CdNiTiTe4, two-dimensional crystal, +1.5% biaxial strain in its plane | GGA-PBE | mean distance to the nearest neighbour: 2.760 Å | height between the outermost atoms: 10.55 Å | shortest distance from Ti to its first shell of neighbours: 2.765 Å | longest distance from Ti to its first shell of neighbours: 2.901 Å
stishovite (silicon dioxide) in P42/mnm | DFT-LDA (remark: doubtful: it includes the strain energy of another functional's geometry) | formation energy: -3.05 eV/atom; vs experiment: formation enthalpy -874.4 kJ/mol, or -3.0207 eV/atom (stishovite, 298 K)
orthorhombic V2PBr in Amm2 | PET-OMat-S (machine-learned potential) (remark: doubtful) | volume: 17.7 Å³/atom
tetragonal Mg2ZnO3 in I4/mmm, +4.5% shear strain between [001] and [110] | GGA-PBEsol | mean distance to the nearest neighbour: 2.105 Å | shortest distance from Zn to its first shell of neighbours: 2.119 Å | longest distance from Zn to its first shell of neighbours: 2.133 Å
trigonal In2GaAs3 in P3m1 | PET-OMAD-S (machine-learned potential) | shear modulus (Hill average): 27.45 GPa | Young's modulus (Hill average): 70.67 GPa | elastic constant C11: 97.12 GPa | elastic constant C12: 36.81 GPa | elastic constant C13: 30.63 GPa | elastic constant C33: 108.1 GPa
orthorhombic Cr2OSI2 in Pmm2 | r2SCAN meta-GGA | net magnetic moment: 1.00 μB/atom
trigonal TiSiC2 in P3m1, +3% biaxial strain in the (0001) plane, other dimensions held | r2SCAN meta-GGA (remark: doubtful) | mean electron effective mass: 0.93 m_e
rhombohedral Li2TaAsO6 in R-3 | GGA-PBE (remark: without LO-TO splitting) | highest zone-center phonon frequency: 834 cm-1
tetragonal In3Te2S in I4/mmm, at 6 GPa | r2SCAN meta-GGA | density of states within about 0.2 eV of the Fermi level: 0.373 states/eV per atom
rhombohedral K4PbCTe in R3m | PBE+D3 (remark: doubtful: it includes the strain energy of another functional's geometry) | formation energy: 0.02 eV/atom
hexagonal elemental silver (Ag) in P6/mmm | GGA-PBEsol | lowest optical phonon at the zone centre (negative if imaginary): -54.40 cm⁻¹
rhombohedral nickel(II) carbonate (NiCO3) in R-3c | GGA-PBEsol (remark: doubtful) | hole mass (harmonic mean over directions): 3.156 m_e
monoclinic TiV2NbO8 in Pm, +1% biaxial strain in the (010) plane | GGA-PBE | net magnetic moment: 0.25 μB/atom
rhombohedral CsLaCl4 in R-3m, at 3 GPa | GGA-PBEsol | lowest optical phonon at the zone centre (negative if imaginary): 48.05 cm⁻¹
monoclinic SiGe7 in Cm, +2% biaxial strain in the (010) plane | r2SCAN meta-GGA | energy relative to the unstrained cell: 9.326 meV/atom | mean in-plane stress, positive in tension: 3.441 GPa
tetragonal BaCaHf2O6 in P4/mmm, at 10 GPa | SevenNet-l3i5 (machine-learned potential) | volume: 13.6 Å³/atom